Calculated properties

rock-salt AlN co-doped with 12.5 at.% Zn and 12.5 at.% Zr (cation basis), zero stress, one Al36Zn6Zr6N48 special quasirandom structure (SQS)
functional: r2SCAN+rVV10
volume per cation site: 18.13 Å³